## Au-Zn-Ga compound Au$_6$Zn$_8$Ga (space group R$\bar{3}$)
r2SCAN results
volume: 17.2 Å³/atom

## Ti-W compound TiW$_6$ (space group R$\bar{3}$)
PET-OMAD-S (machine-learned potential) results
volume: 15.7 Å³/atom

## Sr2Ga2Al (space group C2/m)
MACE-MPA-0 (machine-learned potential) results
volume: 27.2 Å³/atom

## SrPb2Br6 (space group C2/m)
rVV10 results
volume: 35.7 Å³/atom